* Au2AgIn intermetallic (space group Pmm2): PET-MAD-S 1.6 (machine-learned potential) heat of formation -0.12 eV per atom
* MoSe2 (molybdenum selenide), nanosheet: DFT-LDA heat of formation -0.69 eV per atom
* ordered Hg0.5Mg0.5Se (space group P63mc): MS2 heat of formation -0.76 eV per atom
* TiSiGe2 (space group P-4m2), 1/1 SL: DFT-LDA (remark: doubtful: it includes the strain energy of another functional's geometry) heat of formation 0.40 eV per atom